First-principles data

## hexagonal close-packed Pb(0001) slab, film 5.8 angstroms in thickness
PBEsol results
remark: doubtful: it includes the strain energy of another functional's geometry
surface energy σ: 0.3 J/m2
experiment: Pb (Fm-3m): mean surface energy = 0.61 J/m²

## BaZrO3 in I4/mcm, neutral Ba vacancy, 30-atom cell, from the pure elements
SevenNet-0 (machine-learned potential) results
formation energy E_f: 8.1 eV

## GeSi2O6 in C2, #5, In_Ge, sublattice concentration 1/4
r2SCAN results
computed largest energy gap near the Fermi level: 4.850 eV
computed ε(lowest unoccupied) − ε(highest occupied): 0.000 eV

## ScInO3 in R3c, #161, Zn_In, sublattice concentration 1/8
LAK results
total spin moment per cell: 1 μ_B
largest on-site spin moment: 0.109 μ_B

## fluorite-type AuIn2(110) slab, film 6.9 angstroms in thickness
LDA results
remark: doubtful: it includes the strain energy of another functional's geometry
surface energy σ: 0.9 J/m2

## CrS2 in I-42d
vdW-DF-cx results
remark: doubtful: it includes the strain energy of another functional's geometry
E_f: -0.4 eV atom⁻¹

## Ga2AlPAs2 in C2, #5
PBE results
remark: doubtful: it includes the strain energy of another functional's geometry
E_f: -0.4 eV atom⁻¹

## M'-YTaO4(010) slab, film 5.4 angstroms in thickness
AM05 results
remark: doubtful: it includes the strain energy of another functional's geometry
surface energy σ: 0.6 J/m2

## ordered GaP0.5As0.5(11-20) slab in P3m1, #156, film 5.9 angstroms in thickness
PET-OMAD-S (machine-learned potential) results
surface energy σ: 0.7 J/m2

## face-centered cubic Pt, Pt_i^{0}, supercell of 27 atoms
r2SCAN results
DOS within ~0.4 eV of EF: 1.310 states/eV per atom

## Nb2O5 in Pmmn, #59
PBEsol results
lattice parameter along the a axis: 3.817 angstrom
b-axis lattice constant: 12.90 angstrom
unit cell dimension c: 3.943 angstrom
density ρ: 4.547 g/cm^3
mean NN distance: 1.862 angstrom
shortest nearest-neighbor distance: 1.791 angstrom
experiment: Nb2O5 (phase not stated): density = 4.55 g/cm³

## MoSeS in C2/m, #12, sheet, number of layers: 2
HSE06@PBE results
computed lowest direct band-gap energy E_dir: 1.931 eV

## YAlN2(11-20) slab in P3m1, #156, film 3.5 angstroms in thickness
PBE results
remark: doubtful: it includes the strain energy of another functional's geometry
surface energy σ: 0.8 J/m2

## MgZnHg6SeSTe6 in R3m, #160
MACE-MPA-0 (machine-learned potential) results
C44: 12.66 GPa
max. Γ phonon freq. (computed cell): 256.8 cm-1
energy relative to the composition-weighted average of Zn2Hg6SeSTe6 and Mg2Hg6SeSTe6 in their R3m forms: 4.491 meV per atom
νH: 0.326
polycrystalline longitudinal sound velocity: 2.904 km/s
vt (polycrystal): 1.476 km/s

## InGaAlAs3 in P3m1, #156
PBE results
lattice parameter along the a axis: 4.165 angstrom
unit cell dimension c: 10.22 angstrom

## RbNa2BO3 in Pmmn, Ge substituting for B, 1 in 4
PBEsol results
total spin moment per cell: 1 μ_B
largest on-site spin moment: 0.122 μ_B

## ZrN(10-10) slab in P63/mmc, #194, film 11.0 angstroms in thickness
PBEsol results
work function φ: 3.4 eV
experiment: ZrN (Fm-3m): work function = 3.9 eV

## TiSiO4 in Cmmm, #65
LDA results
remark: without LO-TO splitting
highest-frequency Γ mode without LO–TO splitting: 871 cm-1

## ZnGeAs2, (110) film, approximately 8 Å thick
HSE06 results
computed band-gap energy: 0.9 eV

## Ca2Ti2MnO8 in C2/m, (110) surface, 5.2 Å film
r2SCAN results
magnetic moment: 0.2 μB per atom

## La3Al3N2O6 in Cm, #8, V_Al^{0} (4-fold site), supercell of 28 atoms
PBEsol results
total spin moment per cell: 2.999 μ_B
largest on-site spin moment: 0.761 μ_B

## tetragonal TiH2(101) slab, film 12.7 angstroms in thickness
PBE results
DOS within ~0.2 eV of EF: 0.544 states/eV per atom

## Ba2RuNbO6 in P4/mmm, #123, N_O (next to 2 Nb), x_N = 8.33%
PBE results
DOS within ~0.4 eV of EF: 0.292 states/eV per atom
spin polarization near the Fermi level: -16.75 %

## ScCoTe(110) slab in F-43m, #216, film 6.4 angstroms in thickness
PBE results
ionization energy: 3.5 eV

## Cu3TaSe4 in P-43m, #215
PBEsol results
E_f: -0.5 eV atom⁻¹

## GaAl2SbAs2(11-20) slab in P3m1, #156, film 8.4 angstroms in thickness
PBE results
surface energy σ: 0.5 J/m2

## SrF2 in Pnma, (001) surface, 7.4 Å film
LDA results
computed lowest direct band-gap energy E_dir: 6.978 eV

## δ′-NbN(10-10) slab, film 10.2 angstroms in thickness
r2SCAN results
mean NN distance: 2.170 angstrom
geometric slab thickness excluding atomic radii: 9.060 angstrom
shortest nearest-neighbor distance: 2.136 angstrom

## K2MnV2O7 in P-421m, #113, v_V^{0}, supercell of 24 atoms
PBEsol results
total spin moment per cell: 9 μ_B
largest on-site spin moment: 3.840 μ_B

## Sb4Se3Te3 in C2/m, sheet, 2 layers
HSE06@PBE results
E_vac − E_CBM: 4.5 eV

## CsLuS2 in R-3m, #166
HSE06@PBE results
computed band-gap energy: 3.1 eV

## Zr5Al2C3 in C2/m, #12
RPBE results
DOS within ~0.4 eV of EF: 0.343 states/eV per atom